First-principles data

Within r2SCAN+rVV10, the reaction H* + H* → H2(g) (recombinative desorption) at neighbouring atoms of two dimers in one row (Si-H and Ge-H) on H-covered Si$_{0.75}$Ge$_{0.25}$(001) 2×1 surface, epitaxially strained by −1.0% to match Si (surface cell area 2.36 nm²) (remark: one random arrangement of the alloy) is found to have an E$_{ZPE}$(TS) − E$_{ZPE}$(initial state) of -0.09 eV and a difference in zero-point energy between the separated products and the reactant state (products minus reactant) of -0.15 eV.
Within ωB97M-V/SMD//B3LYP-D4, the aqueous cleavage of the Si-H bond of Si(SiH3)(CH3)(OH)-H (a cluster model of silicon with carbon) by water (associative pathway in pure water, 3 extra explicit H2O) (remark: this method missed its lab check; in ωB97M-V/SMD it lies below a neighboring minimum, so is no barrier from that side) is found to have a ΔG$_{TS1}$ referenced to the separate reactants (Si–O bond making and H transfer, T = 25 °C) of 106.2 kJ mol⁻¹.
The reaction Ru(PhEt)(Et-chd) → Ru(PhEt)* + Et-chd (Ru(PhEt)(Et-chd) = (1-ethyl-1,4-cyclohexadiene)(ethylbenzene)ruthenium) at a full inhibitor layer of butanal (bound by butanal → C4H8O*; 0.9 per nm²) on a-Si$_{3}$N$_{4}$ with 4.3 NH$_{2}$/nm² and 4.3 NH/nm² (1.16 nm² surface unit cell) was studied in r2SCAN+rVV10 (remark: not checked against measurements; from a constrained structure, not a true saddle; its edge-sharing tetrahedra may be unusually reactive; one patch of a glass that a learned potential made; the slab has a lower form), where its E$_{TS}$ relative to the separated reactants equals 0.71 eV, its E$_{a}$ from the adsorbed state equals 1.76 eV and its shift of the transition-state energy by the inhibitor, inhibited less uninhibited surface, each at its best site equals -0.37 eV.
A freestanding [10$\bar{1}$0]-oriented nanowire, 0.55 nm in diameter, of Os in P6$_{3}$/mmc, hexagonal (8-atom repeat unit, axial transport at 300 K) was studied in PBEsol on rescaled r2SCAN geometries (remark: not checked against measurements; functionals differ widely on its moments; its moments gain little, and may vanish with more k-points), where its G$_{ball}$ (ΔE$_{F}$ = -0.2 eV) equals 2.69 G₀, its G$_{ball}$ (ΔE$_{F}$ = -0.1 eV) equals 3.77 G₀, its G$_{ball}$ (ΔE$_{F}$ = +0.1 eV) equals 4.83 G₀ and its G$_{ball}$ (ΔE$_{F}$ = +0.2 eV) equals 4.85 G₀.
An ordered monolayer of the thiol C11H24S (R-SH → RS* + ½ H2, R = undecyl) on clean Co(0001) (5.44 × 10¹⁴ molecules/cm², 2 per cell) was studied in BEEF-vdW on rev-vdW-DF2 geometries (remark: not checked against measurements), where its SAM formation energy per molecule vs the unfunctionalized surface and gas-phase precursor (negative if exothermic) equals -1.86 eV and its φ (uncoated substrate) equals 5.14 eV.
MoCp2Cl2 adsorbed on Mo(110) was studied in optB88-vdW//rev-vdW-DF2 (remark: the same calculation in rev-vdW-DF2 missed its lab check; some starts fell apart, so it may be short-lived), where its adsorption energy, with more negative values meaning stronger binding equals -3.09 eV and its energy of formation from Mo(s), CH$_{4}$(g), HCl(g) and H$_{2}$(g) equals 7.53 eV.
The reaction O-H* + HfCl4 → O-HfCl3* + HCl at a full inhibitor layer of butanethiol (bound by BuSH + OH* → C4H9S* + H2O; 5.6 per nm²), less one molecule per cell, on Cu$_{2}$O(100) with 5.6 bridging OH/nm² (model of native copper oxide) (1.43 nm² surface unit cell) was studied in rev-vdW-DF2//r2SCAN+rVV10 (remark: not checked against measurements), where its E$_{TS}$ relative to the separated reactants equals 0.87 eV, its E$_{a}$ from the adsorbed state equals 1.23 eV, its shift of the transition-state energy by the inhibitor, inhibited less uninhibited surface, each at its best site equals 1.38 eV, its reaction energy from the separated reactants to the adsorbed products equals 0.73 eV and its ΔE$_{rxn}$ (separated reactants → separated products) equals 0.63 eV.
Within r2SCAN on r2SCAN+rVV10 geometries, a substrate-free ZrO$_{2}$ film with a thickness of 8 cation layers, cut parallel to the (011) plane of the polar Pca21 crystal (polar direction [001], 1×2 periodicity, OH⁻/H⁺ adsorbed on the positive/negative surface, 1 of each ion per 76 Å² cell) (remark: not checked against measurements) is found to have an energy of the parent bulk crystal relative to the bulk monoclinic (P21/c) phase of 50.0 meV per cation.
polar orthorhombic (Pca21) ZrO2 with Sm on 18.8% of the cation sites and compensating vacancies on 4.69% of the O sites (stress-free, one quasi-random Zr26Sm6O61 cell, single domain, axis 1 the long one and 3 along the polarization as counted from fluorite) was studied in GGA-PBEsol (remark: not checked against measurements; the polar phase is strongly distorted), where its piezo coefficient d33 equals 0.7 pm/V, its piezo coefficient d31 equals 1.7 pm/V, its piezo coefficient d32 equals -2.2 pm/V, its piezo coefficient d15 equals 3.8 pm/V, its piezo coefficient d24 equals 11.1 pm/V and its effective thin-film piezoelectric constant d33,f, clamped in plane, along c equals 0.30 pm/V.
Within RPBE//r2SCAN+rVV10, the reaction Ti(CH3)* + F* + Al(CH3)3(g) → Ti(CH3)2* + AlF(CH3)2(g) at a top Ti atom (originally bonded to 4 O and 2 F) on fluorinated anatase TiO$_{2}$(101) surface bearing 10.3 F per nm² (surface unit cell of 1.16 nm²) (remark: not checked against measurements; a state may be metastable) is found to have a reaction energy of the ligand's uptake of 0.75 eV.
a C dangling bond (backed by three Si) near the interface of Al2O3 on 4H-SiC(0001) (0.9 Å into the 4H-SiC from interface 2, the C face, (000-1), of 4H-SiC against Al2O3, total charge 0, reaction: C• + H2 → C-H + H) was studied in HSE (remark: one path at one site in one model; the released atom ends up bonded, not free; this method missed its lab check), where its forward reaction barrier equals 0.03 eV.
Within HSE06 on r2SCAN geometries, an In atom (neighbours O at 2.15, 2.16, 2.20, 2.21, 2.26 and 2.35 Å; nearest metal Zn at 3.16 Å; 5.27 Å from the defect) at an O vacancy (charge +1; the missing O was bonded to 2 In and 2 Zn; nearest metals Zn at 1.9 Å, In at 2.1 Å, In at 2.4 Å, Ga at 3.0 Å and Zn at 3.4 Å) in amorphous form of InGaZnO$_{4}$ (remark: a learned potential made the glass; it may ionize in a larger cell; this form is never the stable one in HSE06) is found to have a s-orbital spin population in the atom's PAW sphere of 0.003 electrons, a n$_{p}$↑ − n$_{p}$↓ within the atomic PAW sphere of 0.000 electrons and a local d spin magnetization in the PAW sphere of 0.000 electrons.
A surface Si atom (bonded to 3 Si, and to N of the adsorbate; level with the adsorbate-free surface's top heavy atom) beside the adsorbed product of the step Si-H* + Hf(NEtMe)4 → Si-NEtMe* + HfH(NEtMe)3 on hydrogen-passivated Si(100)-2×1 surface with a single H on every dimer atom (θ = 0.85 nm⁻²) was studied in r2SCAN on r2SCAN+rVV10 geometries (remark: the product may have lower forms), where its atoms-in-molecules (AIM) charge on Si in the ground state equals 0.92 e and its Bader charge of Si with the core hole (hole charge included) equals -0.27 e.
the (11-21)[1-100] symmetric tilt grain boundary in AlB2-type TiB2 was studied in r²SCAN (remark: not checked against measurements), where its separation energy per unit area with respect to the crystal's relaxed free surfaces equals 5.34 J/m² and its W$_{sep}$ (perfect crystal, cleaved on the boundary planes) equals 8.10 J/m².
Within PBEsol (partly with r2SCAN force constants) + T-matrix and Boltzmann transport, Cl on As's site in zinc-blende InAs in F-43m (charge +2, no free-carrier scattering, 1e20 defects/cm³, 300 K, relaxation-time approximation) (remark: the same calculation in r2SCAN missed its lab check on dopants that give free carriers; the defect's scattering is probably a little low; the host's gap nearly or wholly closes in this functional) is found to have a frequency up to which the spectral thermal conductivity integrates to 50% of κ$_{lat}$ of 0.78 THz and a MFP below which phonons contribute 50% of the lattice thermal conductivity of 280 nm.
Within RPBE//rev-vdW-DF2, the dissociation of adsorbed SiHCl$_{3}$ into adsorbed SiHCl$_{2}$ and Cl on Ni/Si-terminated NiSi(111) at a preadsorbed Si coverage of 2.6 nm⁻² (1.16 nm² surface supercell) (remark: not checked against measurements) is found to have a reaction energy with each species adsorbed separately of -0.73 eV.
Within rev-vdW-DF2, substitutional defect Co_Pt in an unsupported 1T-PtS$_{2}$ sheet one monolayer thick (remark: a lower bound, as the guest's own compounds aren't counted; not checked against measurements) is found to have a neutral defect formation energy under Pt-rich conditions, with μ_Co referenced to hcp Co of 0.71 eV and a neutral defect formation energy under S-rich conditions, with μ_Co referenced to hcp Co of -0.28 eV.
Within rev-vdW-DF2, the band of the bend of OH bonded to Si (the lower in wavenumber of 2 such; one mode per cell) at the reacting site before the step O-H* + SiPh(OMe)3 → O-SiPh(OMe)2* + MeOH on (101)-oriented alpha-cristobalite SiO$_{2}$ with 4.9 Q3 Si-OH surface sites per nm² (1.6 nm² supercell) (remark: such values missed their lab check in r2SCAN+rVV10) is found to have a harm. freq. of 910 cm^-1.
Within r2SCAN-D4/SMD//B3LYP-D4, H$_{3}$PO$_{4}$-facilitated water attack on cluster-modeled SiO$_{2}$ (Si(OH)F$_{2}$-OSi(OH)$_{3}$) with Si-O bond rupture in an aqueous medium (3 additional explicit water molecules, 1 M etchant, associative pathway, not the lowest path found) (remark: this method missed its lab check) is found to have an effective activation Gibbs energy at 25 °C (maximum rise above the lowest preceding minimum, reactants included) of 57.1 kJ mol⁻¹.
Within rev-vdW-DF2, the loss of one H atom from adsorbed CH$_{3}$CHCH to the Al/Rh-terminated RhAl(110) surface, leaving CH$_{2}$CHCH* and H* (remark: not checked against measurements) is found to have a reaction energy with each species adsorbed separately of 0.27 eV.
an additional H atom in a-Pd$_{80}$Si$_{20}$ (avg. over cells, w/o ZPE) was studied in r²SCAN (remark: this method missed its lab check on diffusion barriers; a learned potential made the glass), where its solution energy per atom at the energetically most favourable site, relative to H$_{2}$(g) equals -0.14 eV.
Within RPBE//r2SCAN+rVV10, the reaction O-H* + Hf(NMe2)4 → O-Hf(NMe2)3* + HNMe2 (first ligand exchange) on TiN(111), with a full layer of O in the places of the next N, and H on one O in three (surface cell area 0.93 nm²) (remark: not checked against measurements; includes a rearrangement after desorption; other bonds change too) is found to have a desorption energy of the gaseous product of -1.51 eV.
a layer of atomic O on the Al/Ir-terminated IrAl(110) surface (9.8 oxygen atoms per square nanometer) was studied in RPBE on rescaled rev-vdW-DF2 geometries (remark: the same calculation in rev-vdW-DF2 missed its lab check on pure metals), where its mean adsorption energy per O atom (O taken from gaseous H2O minus H2, negative if exothermic) equals -0.05 eV.
the reaction CH$_{3}$C* → CH$_{3}$* + C* on the Si-terminated tetragonal WSi$_{2}$(112) surface was studied in harmonic transition-state theory on optB88-vdW//rev-vdW-DF2 (remark: the same calculation in rev-vdW-DF2 missed its lab check on barriers; the surface itself rearranges), where its lg(k$_{rev}$/s⁻¹) at 300 °C, site-normalised, unit coverages equals -4.3.